Computed values

Calculations on NpCo2 (Fd-3m) with DFT (LDA) yield a net spin moment of 0.57 μ_B/atom.